We ran r²SCAN on a Zn atom (with a share of the trapped electrons; neighbours O at 1.98, 2.04 and 2.14 Å; nearest metal Ga at 2.43 Å; 1.54 Å from the defect) at an O vacancy holding one H (charge -1; as H on metal; the missing O was bonded to 1 Ga and 2 Zn; nearest metals Zn at 1.5 Å, Ga at 1.6 Å, Zn at 1.9 Å, Ga at 3.2 Å and Zn at 3.2 Å) in amorphous Ga-Zn oxide (Ga:Zn = 1:2) (remark: not checked against measurements; a learned potential made the glass; metals trap two of the electrons, and in HSE06 such forms are almost never as stable as charge +1; without the cell's charged background, about 0.2 eV higher per unit of positive charge; with the core hole its sign may differ) and found that its initial-state zinc 1s core-electron binding energy minus its mean value in the film without defects is 0.13 eV and its Zn 1s BE shift (initial state only, same atom, defective minus pristine) is 0.46 eV.